Simulation summary

GGA-PBEsol predicts that ScMnAsO [P4/nmm, no. 129] (+1% (001) biaxial strain) has a near-Fermi-level density of states (DOS, window half-width ≈ 0.2 eV) of 0.369 states/eV per atom, a spin polarization P close to the Fermi level of -43.61 %, a largest on-site spin moment of 1.695 μ_B, an energy difference ΔE with respect to the unstrained lattice of 1.848 meV/atom and an average in-plane stress (tensile positive) of 1.951 GPa.
HSE06 hybrid DFT predicts that PtSiS [Pca21, no. 29] has a calculated band gap of 1.80 eV.
r2SCAN meta-GGA predicts that MgCd4S2Se3 [R3m, no. 160] (uniaxially strained by -4.5% along [0001], zero transverse strain) (remark: without LO-TO splitting) has a top zone-centre optical mode of 332 1/cm.
r2SCAN meta-GGA gives CdSc3N [Pm-3m] a mean atomic volume of 17.7 Å3/atom.
HSE06 hybrid DFT gives Rb2Au2HfS4 [C222, no. 21] a calculated band gap of 1.84 eV.
r2SCAN meta-GGA predicts that Ta2CoRu5 [I4/mmm] (at 6 GPa) has a wavenumber of the lowest-lying optical phonon at the Brillouin zone centre (negative if imaginary) of 68.57 1/cm.
HSE06 hybrid DFT predicts that TaRhNi [P63/mmc, no. 194] (remark: doubtful) has a near-Fermi-level density of states (DOS, window half-width ≈ 0.2 eV) of 0.205 states/eV per atom.
HSE06 hybrid DFT gives KAg2CuO2 [I4/mmm, no. 139] (with the lattice vectors of KNa2CuO2) (remark: doubtful) a calculated band gap of 0.78 eV.
PET-MAD-S 1.6 (machine-learned potential) gives Lu4Te3S3 [Pm] a formation energy per atom of -1.90 eV/atom.
HSE06 hybrid DFT gives Ba6SnS8 [Fm-3m, no. 225] an average electron effective mass of 0.42 m_0.
TPSS predicts that ZrTiZnIn [P4mm, no. 99] has a near-Fermi-level density of states (DOS, window half-width ≈ 0.2 eV) of 0.934 states/eV per atom and an average electron speed at the Fermi level of 2.529 10⁵ m/s.
r²SCAN+D3(BJ) gives BiGaO3 [R-3] a mean atomic volume of 14.6 Å3/atom.
MS1 predicts that InGaAsBi [I212121, no. 24] has a mean atomic volume of 30.1 Å3/atom.
OFR2 predicts that ZrNi2Cu [P4/mmm, no. 123] has a formation energy per atom of -0.24 eV/atom.
r2SCAN meta-GGA predicts that Zn4SeSPo2 [I-4, no. 82] has a calculated direct band gap of 0.898 eV.
r2SCAN meta-GGA gives CuTiSn [P63mc, no. 186] a mean atomic volume of 16.8 Å3/atom.
DFT-LDA gives FeIr3 [P4/mmm, no. 123] (+0.75% (001) biaxial strain) a magnetic moment per atom of 0.00 μ_B/atom.
GW (G₀W₀@PBEsol) predicts that MgCN2 [R-3m, no. 166] has a calculated direct band gap of 6.568 eV.
DFT-LDA predicts that LiMgCuSn [F-43m, no. 216] has a mean atomic volume of 15.6 Å3/atom.
vdW-DF3-opt2 gives L12 ScRh3 a near-Fermi-level density of states (DOS, window half-width ≈ 0.2 eV) of 0.948 states/eV per atom and an average electron speed at the Fermi level of 3.960 10⁵ m/s.
r2SCAN meta-GGA gives Hf2ZnN [R-3m, no. 166] (-1.2% (0001) biaxial strain) a mean atomic volume of 15.2 Å3/atom.
rVV10 gives IBr [P21/c, no. 14] a mean first-shell distance at the Br site of 2.800 Å.
r2SCAN meta-GGA gives α-NaFeO2-type SrHfN2 ((0001)-plane biaxial strain: +2%, cell clamped out of plane) an energy difference ΔE with respect to the unstrained lattice of 14.12 meV/atom and an average in-plane stress (tensile positive) of 7.915 GPa.
HSE06 hybrid DFT gives antifluorite Ca2Si (+3% [001] uniaxial strain) a calculated direct band gap of 0.989 eV. When unstrained Ca2Si (Pnma) is measured, the band gap is 0.9 eV (298 K).